With r2SCAN+rVV10, we obtain for initially bare 4H-SiC(11-20) slab + 0.9 S nm⁻² (in-plane supercell area: 1.07 nm2) (remark: from a provisional projection) a ⟨ICOHP⟩ of intact C–Si back bonds, before modification, surface C sites taking up 1 added S of -8.53 eV and a final-state average ICOHP of the unbroken back bonds to Si of surface C atoms having 1 added S neighbours of -6.90 eV.